compound; symmetry; system; expt.; method; remark; electron effective mass m* [m0]
In2GaAl2P5; Cm; +2.25% biaxial strain in the (100) plane, other dimensions held; -; optB88-vdW; doubtful; 0.12
tetragonal Ba2ScGaO4F2; I4/mmm; -1% isotropic strain within the (110) plane; -; LDA; -; 0.49
KAlMo2O8; P-3m1; +1.2% biaxial strain in the (0001) plane; -; PBE; doubtful; 3.95
hexagonal ordered Ge0.5Si0.5O2; P63; -; -; r2SCAN; -; 0.54
trigonal ZrSnSSe3; P3m1; -1.2% isotropic strain within the (0001) plane; -; r2SCAN+rVV10; -; 0.43
W3MoSe4Te4; Cm; -; -; optB88-vdW; -; 0.52
ScIn2GaN4; Cm; at 7.5 GPa; -; PBEsol; -; 0.16
SiO2; P6222; +3% biaxial strain in the (0001) plane, other dimensions held; SiO2 (amorphous): electron mass = 0.5 m_e (film, tunnelling effective mass, thermally grown thin oxide, Fowler-Nordheim tunnelling); optB88-vdW; -; 0.51